Simulation summary

- LiNbO3-type MgSiO3(11-20), 4.9-Å-thick slab: DFT (LDA) (remark: doubtful: it includes the strain energy of another functional's geometry) surface energy 1.56 J m⁻²
- orthorhombic MgSiN2 (Pna21), (100) surface, 10.6 Å film: HSE06@PBE E_vac − E_CBM 2.27 eV
- BaNbO3 (P63/mmc), neutral Ba vacancy (site 1 of 2), 30-atom cell: DFT (LDA) mean outward NN displacement Δr around the defect 0.039 Å, largest displacement of a host atom 0.160 Å
- MoWO6 (P4mm), point defect Ta_Mo, sublattice concentration 1/4: PET-MAD-S 1.6 (machine-learned potential) energy of substitution -1.88 eV
- AuSrSi3(100) (I4mm), 4.4-Å-thick slab: r²SCAN+D3(BJ) mean density of states in a window of roughly ±0.2 eV centred on EF 0.481 states/eV per atom
- Ga6N5As (P3m1), point defect V_N[0] (site 4 of 5), 36-atom host supercell, chemical potentials taken from the elemental phases: vdW-DF-C09 (remark: doubtful: it includes the strain energy of another functional's geometry) energy of formation 3.96 eV
- CuPt-ordered AlInP2: DFT (PBE) (remark: doubtful: it includes the strain energy of another functional's geometry) enthalpy of formation -0.44 eV per atom
- TiO2, (110) film, about 8 Å thick, with S for the outermost O: DFT (PBEsol) WF 5.01 eV
- Hg2STe(11-20) (R3m), 4.4-Å-thick slab: DFT (PBE) VBM depth below vacuum 5.22 eV
- SiC2 (P-3m1): HSE06@PBE theoretical band gap 0.92 eV
- W3TaTi2(11-20) (P3m1), 6.7-Å-thick slab: DFT (r2SCAN) WF 4.76 eV
- Cd3ZnTe4 (P-43m), neutral Cd interstitial, 32-atom cell: DFT (r2SCAN) theoretical maximum bandgap in the neighbourhood of the Fermi energy 0.674 eV, theoretical E_LUMO − E_HOMO 0.674 eV
- In2PSb(11-20) (P3m1), 4.3-Å-thick slab: MACE-MPA-0 (machine-learned potential) surface energy 0.33 J m⁻²
- Al2Cu (P-3m1), point defect Mn_Cu, sublattice concentration 1/9: DFT (PBEsol) cell parameter a 2.826 Å, unit-cell parameter c 6.208 Å, average of the 12 shortest interatomic distances from the doping site 2.692 Å, volume change per atom -0.429 %
- ZnMgTe2(11-20) (P3m1), 8.9-Å-thick slab: DFT (PBE) surface energy 0.22 J m⁻²
- CoAsP(100) (P21), 15.6-Å-thick slab: DFT (PBEsol) (remark: doubtful: it includes the strain energy of another functional's geometry) surface energy 1.22 J m⁻²